DFT results

According to HSE06 hybrid DFT, HgTl₂SnI₄ (C2/m) has a calculated widest gap near the Fermi level of 2.081 eV and a calculated gap between filled and empty levels of 2.081 eV.
According to r2SCAN meta-GGA, a Mg substitutional on Ti in ordered Hf₀.₇₅Ti₀.₂₅C (C2/m) (1 in 6) has a lattice constant a of 5.622 Å, a lattice constant b of 3.245 Å, a lattice constant c of 21.14 Å, a mean distance from the doped site to its 6 nearest neighbours of 2.328 Å and a change in volume per atom of 0.691 %.
At the DFT (PBEsol) level, LiNbOsSn (F4̄3m) shows an energy of formation of -0.32 eV/atom.
At the SevenNet-0 (machine-learned potential) level, a neutral vacant Hf site in HfTiFeIr (F4̄3m) (32-atom cell, from the pure elements) shows a defect formation energy of 2.69 eV.
According to r²SCAN+D3(BJ)-ATM, a Ge substitutional on Al in TaW₆Al (P4/mmm) (1 in 4) has a density of states within about 0.4 eV of the Fermi level of 0.641 states/eV per atom.
At the SevenNet-0 (machine-learned potential) level, Y₃Al₂N₅ (Immm) shows an energy of formation of -1.28 eV/atom.
According to PET-OMAD-S (machine-learned potential), a neutral vacant Ag site in Ag₆TeO₈ (R3̄) (30-atom cell, from the pure elements) has a defect formation energy of 0.17 eV.
According to DFT-LDA, a neutral vacant Ga site (site 2 of 2) in Sc₉Ga₃O₂ (P3̄m1) (28-atom cell, from the pure elements) (remark: doubtful: it includes the strain energy of another functional's geometry) has a defect formation energy of 3.53 eV.
According to rev-vdW-DF2, the (11-20) surface of HfZr2TiN4 (P3m1) (6.2 Å film) has a density of states within about 0.2 eV of the Fermi level of 0.571 states/eV per atom.
According to r2SCAN meta-GGA, the (100) surface of SrPdCuGe2 (I-4m2) (8.6 Å film) has a surface energy of 1.04 J/m2.
According to SG4, a Ga substitutional on Ge in ordered Sn₀.₅Ge₀.₅O₂ (Cmmm) (1 in 8) has a substitution energy of 1.24 eV.
At the GW (G0W0 from r²SCAN) level, a neutral O vacancy (site 1 of 5) in CrPO5 (Cc) (28-atom cell) shows a calculated widest gap near the Fermi level of 1.990 eV and a calculated gap between filled and empty levels of 1.990 eV.
According to HSE06 hybrid DFT, the (001) surface of VMo₁₁ (Immm) (6.6 Å film) has a calculated band gap of 0.00 eV.
At the r2SCAN meta-GGA level, Ba₂Ti₂O₅ (P4/mmm) shows a density of states within about 0.4 eV of the Fermi level of 0.370 states/eV per atom.
At the r2SCAN meta-GGA level, a neutral Ti vacancy in Ti2WCu (P4/mmm) (32-atom cell) (remark: doubtful: a label or description may not fit the structure that was computed) shows a mean outward shift of the defect site's first shell of neighbours of -0.011 Å.
According to AM05, a neutral Nb vacancy (site 1 of 2) in ZrNb2N3 (R32) (48-atom cell, from the pure elements) (remark: doubtful: it includes the strain energy of another functional's geometry) has a defect formation energy of 3.78 eV.